DFT results

unsupported ultrathin film of rutile-phase TiO2 (P42/mnm) consisting of 6 cation planes parallel to (110), 2×1 cell, bare, doped with 2 Nd for Ti and 1 O vacancy per 38 Å² cell, dopants in the second cation layer | r²SCAN+rVV10 (remark: this method missed its lab check) | segregation energy from the film's middle (negative if favorable) -0.106 eV per Nd